r²SCAN gives MgRh₂Sb (I4/mmm, tetragonal) an electrons per atom (filled shells, Rh 4d) of 8.7, a band centre from the Fermi level (filled shells, Rh 4d) of -2.89 eV, an electrons per atom (filled shells, Sb 5s) of 1.5, a band centre from the Fermi level (filled shells, Sb 5s) of -11.18 eV, an electrons per atom (filled shells, Sb 5p) of 3.5 and a band centre from the Fermi level (filled shells, Sb 5p) of -5.17 eV.
r2SCAN+U predicts that PbInCrF₆ (P-31c, trigonal) has an electrons per atom (filled shells, Pb 6s) of 1.9, a band centre from the valence band top (filled shells, Pb 6s) of -6.62 eV, an electrons per atom (filled shells, Pb 6p) of 0.7, a band centre from the valence band top (filled shells, Pb 6p) of -5.24 eV, an electrons per atom (filled shells, In 5s) of 1.8 and a band centre from the valence band top (filled shells, In 5s) of -1.33 eV.
r²SCAN predicts that Fe₆Ni₅Pd (Cmmm, orthorhombic) has an electrons per atom (filled shells, Fe 3d) of 6.7, a band centre from the Fermi level (filled shells, Fe 3d) of -2.99 eV, an electrons per atom (filled shells, Ni 3d) of 8.8, a band centre from the Fermi level (filled shells, Ni 3d) of -2.29 eV, an electrons per atom (filled shells, Pd 4d) of 9.3 and a band centre from the Fermi level (filled shells, Pd 4d) of -3.90 eV.
r2SCAN+U gives Ca2MgNpO6 (P21/c) an electrons per atom (filled shells, Np 6d) of 1.7, a band centre from the valence band top (filled shells, Np 6d) of -3.16 eV, an electrons per atom (filled shells, Np 5f) of 3.6, a band centre from the valence band top (filled shells, Np 5f) of -1.27 eV, an electrons per atom (filled shells, O 2p) of 4.9 and a band centre from the valence band top (filled shells, O 2p) of -1.92 eV.
r²SCAN gives La₄Ni₂In₃ (P2/m, monoclinic) an electrons per atom (filled shells, In 5s) of 1.2, a band centre from the Fermi level (filled shells, In 5s) of -5.43 eV, an electrons per atom (filled shells, In 5p) of 2.0 and a band centre from the Fermi level (filled shells, In 5p) of -1.63 eV.
r²SCAN gives SrZn₂Al₅ (Immm, orthorhombic) an electrons per atom (filled shells, Zn 3d) of 9.9, a band centre from the Fermi level (filled shells, Zn 3d) of -8.34 eV, an electrons per atom (filled shells, Al 3p) of 2.5 and a band centre from the Fermi level (filled shells, Al 3p) of -3.92 eV.
r²SCAN gives Zr₃Cu₂Zn (Cmmm, orthorhombic) an electrons per atom (filled shells, Zr 4d) of 3.3, a band centre from the Fermi level (filled shells, Zr 4d) of -1.90 eV, an electrons per atom (filled shells, Cu 3d) of 9.6, a band centre from the Fermi level (filled shells, Cu 3d) of -3.35 eV, an electrons per atom (filled shells, Zn 3d) of 9.9 and a band centre from the Fermi level (filled shells, Zn 3d) of -7.31 eV.
r2SCAN+rVV10 predicts that Tl₄Y₃BiTe₈ (R-3m, rhombohedral) has an electrons per atom (filled shells, Tl 6s) of 1.9, a band centre from the valence band top (filled shells, Tl 6s) of -5.39 eV, an electrons per atom (filled shells, Tl 6p) of 1.1, an electrons per atom (filled shells, Y 4d) of 1.8, an electrons per atom (filled shells, Bi 6s) of 2.0 and a band centre from the valence band top (filled shells, Bi 6s) of -11.43 eV.
r2SCAN+rVV10 predicts that C₆H₄N₂S₃ (Cc, monoclinic) has an electrons per atom (filled shells, C 2p) of 2.7, a band centre from the valence band top (filled shells, C 2p) of -4.89 eV, an electrons per atom (filled shells, H 1s) of 0.7, a band centre from the valence band top (filled shells, H 1s) of -6.40 eV, an electrons per atom (filled shells, N 2p) of 3.5 and a band centre from the valence band top (filled shells, N 2p) of -3.67 eV.
r2SCAN+U gives Mn₃Fe₂Ti(PO₄)₆ (P1, triclinic) an electrons per atom (filled shells, Mn 3d) of 4.8, a band centre from the valence band top (filled shells, Mn 3d) of -4.45 eV, an electrons per atom (filled shells, Fe 3d) of 6.1, a band centre from the valence band top (filled shells, Fe 3d) of -3.25 eV, an electrons per atom (filled shells, Ti 3d) of 1.9 and a band centre from the valence band top (filled shells, Ti 3d) of -5.18 eV.
r²SCAN gives Mg₆PdPt₂ (P-3m1, trigonal) an electrons per atom (filled shells, Pd 4d) of 9.7, a band centre from the Fermi level (filled shells, Pd 4d) of -3.26 eV, an electrons per atom (filled shells, Pt 5d) of 9.5 and a band centre from the Fermi level (filled shells, Pt 5d) of -3.38 eV.
r2SCAN+rVV10 predicts that Cs₂RbAlAs₂ (Ibam, orthorhombic) has an electrons per atom (filled shells, Cs 5p) of 5.9, a band centre from the valence band top (filled shells, Cs 5p) of -9.81 eV, an electrons per atom (filled shells, Rb 4p) of 6.0, a band centre from the valence band top (filled shells, Rb 4p) of -12.44 eV, an electrons per atom (filled shells, Al 3p) of 1.9 and an electrons per atom (filled shells, As 4s) of 1.6.
r2SCAN+U predicts that Li₈Mn₂Pd₂O₁₁ (P1, triclinic) has an electrons per atom (filled shells, Mn 3d) of 4.8, a band centre from the valence band top (filled shells, Mn 3d) of -4.38 eV, an electrons per atom (filled shells, Pd 4d) of 8.2, a band centre from the valence band top (filled shells, Pd 4d) of -3.56 eV, an electrons per atom (filled shells, O 2p) of 5.1 and a band centre from the valence band top (filled shells, O 2p) of -3.33 eV.
r²SCAN predicts that SrZr₄(AsO₄)₆ (R-3, rhombohedral) has an electrons per atom (filled shells, Zr 4d) of 1.7, a band centre from the valence band top (filled shells, Zr 4d) of -3.07 eV, an electrons per atom (filled shells, As 4s) of 0.5, a band centre from the valence band top (filled shells, As 4s) of -8.02 eV, an electrons per atom (filled shells, As 4p) of 1.1 and a band centre from the valence band top (filled shells, As 4p) of -4.38 eV.
r²SCAN predicts that YPd2In (Fm-3m) has an electrons per atom (filled shells, Y 4d) of 2.0, a band centre from the Fermi level (filled shells, Y 4d) of -2.75 eV, an electrons per atom (filled shells, Pd 4d) of 9.3, a band centre from the Fermi level (filled shells, Pd 4d) of -3.16 eV, an electrons per atom (filled shells, In 5s) of 1.1 and a band centre from the Fermi level (filled shells, In 5s) of -5.99 eV.
r²SCAN predicts that Zr₄In (Imma, orthorhombic) has an electrons per atom (filled shells, Zr 4d) of 3.1, a band centre from the Fermi level (filled shells, Zr 4d) of -1.31 eV, an electrons per atom (filled shells, In 5s) of 1.1, a band centre from the Fermi level (filled shells, In 5s) of -6.05 eV, an electrons per atom (filled shells, In 5p) of 2.4 and a band centre from the Fermi level (filled shells, In 5p) of -2.20 eV.
r²SCAN gives Y₂PtIn₃ (Pmm2, orthorhombic) an electrons per atom (filled shells, Y 4d) of 2.0, a band centre from the Fermi level (filled shells, Y 4d) of -2.43 eV, an electrons per atom (filled shells, Pt 5d) of 9.0, a band centre from the Fermi level (filled shells, Pt 5d) of -3.31 eV, an electrons per atom (filled shells, In 5s) of 1.1 and a band centre from the Fermi level (filled shells, In 5s) of -6.34 eV.
r²SCAN gives Sc₄Pd₇Ga₆ (Im-3m, cubic) an electrons per atom (filled shells, Sc 3d) of 1.7, a band centre from the Fermi level (filled shells, Sc 3d) of -2.22 eV, an electrons per atom (filled shells, Pd 4d) of 9.2, a band centre from the Fermi level (filled shells, Pd 4d) of -3.65 eV, an electrons per atom (filled shells, Ga 4s) of 1.2 and a band centre from the Fermi level (filled shells, Ga 4s) of -6.65 eV.
r²SCAN predicts that Ti₈In₄BN₃ (P-3m1, trigonal) has an electrons per atom (filled shells, B 2p) of 2.6, a band centre from the Fermi level (filled shells, B 2p) of -1.97 eV, an electrons per atom (filled shells, N 2p) of 4.1 and a band centre from the Fermi level (filled shells, N 2p) of -5.68 eV.
r2SCAN+rVV10 predicts that K₂LaBiTe₄ (P2/m, monoclinic) has an electrons per atom (filled shells, K 3p) of 6.0, a band centre from the valence band top (filled shells, K 3p) of -13.43 eV, an electrons per atom (filled shells, La 5d) of 1.8, an electrons per atom (filled shells, La 4f) of 0.2, a band centre from the valence band top (filled shells, La 4f) of -0.58 eV and an electrons per atom (filled shells, Bi 6s) of 2.0.
r2SCAN+U gives NaMn3V4O12 (C2/m) an electrons per atom (filled shells, Mn 3d) of 5.0, a band centre from the Fermi level (filled shells, Mn 3d) of -4.70 eV, an electrons per atom (filled shells, V 3d) of 3.0, a band centre from the Fermi level (filled shells, V 3d) of -3.68 eV, an electrons per atom (filled shells, O 2p) of 5.0 and a band centre from the Fermi level (filled shells, O 2p) of -4.66 eV.
r²SCAN predicts that Ti₂InGa (P4/mmm, tetragonal) has an electrons per atom (filled shells, Ga 4s) of 1.1, a band centre from the Fermi level (filled shells, Ga 4s) of -6.83 eV, an electrons per atom (filled shells, Ga 4p) of 2.5 and a band centre from the Fermi level (filled shells, Ga 4p) of -3.09 eV.
r²SCAN predicts that LiMnSb (P4/nmm, tetragonal) has an electrons per atom (filled shells, Mn 3d) of 5.5, a band centre from the valence band top (filled shells, Mn 3d) of -3.30 eV, an electrons per atom (filled shells, Sb 5s) of 1.7, a band centre from the valence band top (filled shells, Sb 5s) of -9.33 eV, an electrons per atom (filled shells, Sb 5p) of 4.6 and a band centre from the valence band top (filled shells, Sb 5p) of -2.34 eV.
r²SCAN predicts that Y3MnB7 (Cmcm) has an electrons per atom (filled shells, Y 4d) of 2.1, a band centre from the Fermi level (filled shells, Y 4d) of -3.13 eV, an electrons per atom (filled shells, Mn 3d) of 5.7, a band centre from the Fermi level (filled shells, Mn 3d) of -2.52 eV, an electrons per atom (filled shells, B 2p) of 2.5 and a band centre from the Fermi level (filled shells, B 2p) of -3.83 eV.